Computed values

## a-HfO₂ with an OH site density of 6.7 sites/nm², reaction O-[C3H9Si]* + HfCp(NMe2)3 → O-Hf(C5H5)(NMe2)2* + [C3H9Si]NMe2 (HfCp(NMe2)3 = (cyclopentadienyl)tris(dimethylamido)hafnium) at a full inhibitor layer of (dimethylamino)trimethylsilane (bound by SiMe3(NMe2) + H* → SiC3H9* + C2H7N; 2.5 per nm²), less one molecule per cell,, cell footprint 1.19 nm², gas pressure set to 10 Pa
transition-state theory on HSE06-D3(BJ)//r2SCAN+rVV10 results
remark: not checked against measurements; from a constrained structure, not a true saddle; one patch of a glass that a learned potential made; other bonds change too; the true top may be higher; with estimated vibrations
base-10 logarithm of the per-site net rate in s⁻¹ at 150 °C, assuming no competing reactions: -14.7
base-10 logarithm of the per-site net rate in s⁻¹ at 250 °C, assuming no competing reactions: -12.8
base-10 logarithm of the per-site net rate in s⁻¹ at 350 °C, assuming no competing reactions: -11.5

## amorphous MoO3 with 4.1 OH per nm² (a model of molybdenum's native oxide), reaction MoCl5 → MoCl4* + Cl* at a full inhibitor layer of aniline (bound by aniline + OH* → C6H6N* + H2O; 2.7 per nm²), less one molecule per cell,, 1.46 nm² cell, gas at 10 Pa
transition-state theory on optB88-vdW//r2SCAN+rVV10 results
remark: not checked against measurements; a structure isn't fully relaxed; from a constrained structure, not a true saddle; its electronic state is in doubt; one patch of a glass that a learned potential made; the product can fall back, so it assumes a further step that takes 1 s; with estimated vibrations
base-10 logarithm of the per-site net rate in s⁻¹ at 250 °C, assuming no competing reactions: -3.0
base-10 logarithm of the per-site net rate in s⁻¹ at 400 °C, assuming no competing reactions: -2.7
base-10 logarithm of the per-site net rate in s⁻¹ at 550 °C, assuming no competing reactions: -4.5